Computed values

With DFT-HSE06, we obtain for tetragonal Ag1 Ca4 Mg1 (space group P4/mmm) a DOS near EF (about ±0.2 eV) of 0.782 states/eV per atom.

Calculations on orthorhombic Al3 Ir1 Pt2 (space group Cmmm) with DFT-PBEsol yield a DOS near EF (about ±0.2 eV) of 0.340 states/eV per atom, a Drude plasma energy ħω_p averaged over directions of 6.440 eV and an orientation-averaged ρλ product of 10.15 10⁻¹⁶ Ω m².